Calculated properties

[r²SCAN] amorphous In-Ga-Zn oxide (In:Ga:Zn = 1:4:1), O atom (bonded to 2 Ga and 1 Zn; 3.46 Å from the defect) at interstitial H (charge +1; as a hydroxyl; nearest metals Ga at 2.4 Å, Ga at 2.4 Å, Ga at 2.8 Å, Zn at 3.0 Å and Ga at 3.1 Å) (remark: not checked against measurements; a learned potential made the glass; without the cell's charged background, about 0.2 eV higher per unit of positive charge; with the core hole its sign may differ): initial-state O 1s binding-energy shift (relative to its element's mean in the defect-free film) = 0.05 eV, initial-state O 1s binding-energy shift (relative to the same atom without the defect) = 0.07 eV
[r²SCAN] amorphous mixed oxide of indium, gallium and zinc in the atomic proportions 3:1:2, O atom (bonded to 1 In, 1 Ga and 1 Zn; 3.91 Å from the defect) at interstitial H (charge -1; as a hydroxyl; nearest metals Ga at 2.3 Å, Zn at 2.6 Å, In at 2.7 Å, Ga at 2.8 Å and In at 2.8 Å) (remark: not checked against measurements; a learned potential made the glass; it may ionize in a larger cell; metals trap two of the electrons, and in HSE06 such forms are almost never as stable as charge +1; without the cell's charged background, about 0.2 eV higher per unit of positive charge; with the core hole its sign may differ): initial-state O 1s binding-energy shift (relative to its element's mean in the defect-free film) = 0.26 eV, initial-state O 1s binding-energy shift (relative to the same atom without the defect) = 0.09 eV
[r²SCAN] amorphous indium-zinc oxide (1:1 In:Zn), O atom (bonded to 4 Zn; 3.46 Å from the defect) at interstitial H (charge -1; as a hydroxyl; nearest metals Zn at 2.4 Å, Zn at 2.5 Å, Zn at 2.8 Å, Zn at 2.8 Å and Zn at 2.8 Å) (remark: not checked against measurements; a learned potential made the glass; it may ionize in a larger cell; metals trap two of the electrons, and in HSE06 such forms are almost never as stable as charge +1; without the cell's charged background, about 0.2 eV higher per unit of positive charge; with the core hole its sign may differ): initial-state O 1s binding-energy shift (relative to its element's mean in the defect-free film) = 0.07 eV, initial-state O 1s binding-energy shift (relative to the same atom without the defect) = 0.01 eV
[r²SCAN] In2O3 (amorphous), O atom (bonded to 4 In; 2.66 Å from the defect) at an O vacancy (charge 0; the missing O was bonded to 4 In; nearest metals In at 2.0 Å, In at 2.2 Å, In at 2.5 Å, In at 2.5 Å and In at 3.4 Å) (remark: not checked against measurements; a learned potential made the glass; it may ionize in a larger cell; with the core hole its sign may differ): initial-state O 1s binding-energy shift (relative to its element's mean in the defect-free film) = 0.17 eV, initial-state O 1s binding-energy shift (relative to the same atom without the defect) = 0.33 eV
[r²SCAN] amorphous indium-zinc oxide (1:2 In:Zn), O atom (bonded to 2 In and 2 Zn; to 1 In and 3 Zn without the defect; 1.57 Å from the defect) at an O vacancy (charge +2; the missing O was bonded to 2 In and 2 Zn; nearest metals Zn at 1.9 Å, In at 1.9 Å, Zn at 2.0 Å, In at 2.5 Å and Zn at 3.0 Å) (remark: not checked against measurements; a learned potential made the glass; without the cell's charged background, about 0.2 eV higher per unit of positive charge; with the core hole its sign may differ): initial-state O 1s binding-energy shift (relative to its element's mean in the defect-free film) = 0.36 eV, initial-state O 1s binding-energy shift (relative to the same atom without the defect) = 0.69 eV
[r²SCAN] amorphous In-Ga-Zn oxide (In:Ga:Zn = 1:1:2), O atom (bonded to 4 Zn; 3.11 Å from the defect) at an O vacancy (charge +2; the missing O was bonded to 1 Ga and 3 Zn; nearest metals Zn at 1.7 Å, Zn at 2.4 Å, Ga at 2.4 Å, Zn at 3.0 Å and Ga at 3.3 Å) (remark: not checked against measurements; a learned potential made the glass; includes a lasting rearrangement of the glass; without the cell's charged background, about 0.2 eV higher per unit of positive charge; with the core hole its sign may differ): initial-state O 1s binding-energy shift (relative to its element's mean in the defect-free film) = 0.37 eV, initial-state O 1s binding-energy shift (relative to the same atom without the defect) = 0.11 eV
[r²SCAN] amorphous mixed oxide of indium, gallium and zinc in the atomic proportions 1:3:6, O atom (bonded to 1 Ga and 3 Zn; 3.33 Å from the defect) at interstitial H (charge +1; as a hydroxyl; nearest metals Zn at 2.2 Å, Zn at 2.4 Å, Ga at 2.4 Å, In at 2.7 Å and Zn at 2.8 Å) (remark: not checked against measurements; a learned potential made the glass; without the cell's charged background, about 0.2 eV higher per unit of positive charge; with the core hole its sign may differ): initial-state O 1s binding-energy shift (relative to its element's mean in the defect-free film) = 0.29 eV, initial-state O 1s binding-energy shift (relative to the same atom without the defect) = 0.01 eV
[r²SCAN] amorphous gallium-zinc oxide (5:1 Ga:Zn), O atom (bonded to 2 Ga and 1 Zn; 3.74 Å from the defect) at an O vacancy holding one H (charge +1; as H on metal; the missing O was bonded to 3 Ga; nearest metals Ga at 1.9 Å, Ga at 2.0 Å, Ga at 2.1 Å, Ga at 3.0 Å and Ga at 3.5 Å) (remark: not checked against measurements; a learned potential made the glass; without the cell's charged background, about 0.2 eV higher per unit of positive charge; with the core hole its sign may differ): initial-state O 1s binding-energy shift (relative to its element's mean in the defect-free film) = -0.35 eV, initial-state O 1s binding-energy shift (relative to the same atom without the defect) = -0.08 eV
[r²SCAN] amorphous In-Ga oxide (In:Ga = 2:1), O atom (bonded to 3 In and 1 Ga; 3.32 Å from the defect) at an O vacancy with one H 2.6 Å away (charge -1; as H on metal; the missing O was bonded to 2 In and 1 Ga; the metals nearest to the vacant site are In at 1.4 Å, In at 1.9 Å, Ga at 2.2 Å, In at 3.4 Å and In at 3.4 Å) (remark: not checked against measurements; a learned potential made the glass; metals trap two of the electrons, and in HSE06 such forms are almost never as stable as charge +1; without the cell's charged background, about 0.2 eV higher per unit of positive charge; with the core hole its sign may differ): initial-state O 1s binding-energy shift (relative to its element's mean in the defect-free film) = 0.46 eV, initial-state O 1s binding-energy shift (relative to the same atom without the defect) = 0.27 eV
[r²SCAN] amorphous gallium-zinc oxide (1:1 Ga:Zn), O atom (bonded to 2 Ga and 1 Zn; 3.68 Å from the defect) at an O vacancy holding two H (charge 0; as two H on metals; the missing O was bonded to 2 Ga and 1 Zn; nearest metals Ga at 1.7 Å, Ga at 2.9 Å, Ga at 3.1 Å, Zn at 3.6 Å and Ga at 3.7 Å) (remark: not checked against measurements; a learned potential made the glass; includes a lasting rearrangement of the glass; with the core hole its sign may differ): initial-state O 1s binding-energy shift (relative to its element's mean in the defect-free film) = 0.29 eV, initial-state O 1s binding-energy shift (relative to the same atom without the defect) = 0.19 eV
[r²SCAN] amorphous indium-zinc oxide (5:1 In:Zn), O atom (bonded to 3 In and 1 Zn; 3.26 Å from the defect) at an O vacancy (charge 0; the missing O was bonded to 2 In and 2 Zn; nearest metals In at 1.6 Å, Zn at 1.9 Å, In at 2.2 Å, Zn at 2.7 Å and In at 3.8 Å) (remark: not checked against measurements; a learned potential made the glass; it may ionize in a larger cell; with the core hole its sign may differ): initial-state O 1s binding-energy shift (relative to its element's mean in the defect-free film) = 0.19 eV, initial-state O 1s binding-energy shift (relative to the same atom without the defect) = 0.04 eV
[r²SCAN] amorphous indium-gallium oxide (1:2 In:Ga), O atom (bonded to 3 Ga; 3.11 Å from the defect) at an O vacancy (charge +2; the missing O was bonded to 3 Ga; nearest metals Ga at 1.9 Å, Ga at 2.2 Å, Ga at 2.6 Å, In at 2.8 Å and Ga at 3.1 Å) (remark: not checked against measurements; a learned potential made the glass; includes a lasting rearrangement of the glass; without the cell's charged background, about 0.2 eV higher per unit of positive charge; with the core hole its sign may differ): initial-state O 1s binding-energy shift (relative to its element's mean in the defect-free film) = 0.26 eV, initial-state O 1s binding-energy shift (relative to the same atom without the defect) = 0.01 eV